| Crystal | Space group | Case | Functional | Work function [eV] |
|---|---|---|---|---|
| ZrPtGe2 | Pmn21 | (100) surface, 8.1 Å film | PBEsol | 4.2 |
| (010)-oriented orthorhombic PbSi2Ge3 surface | Imm2 | 18.4 Å film | AM05 | 4.6 |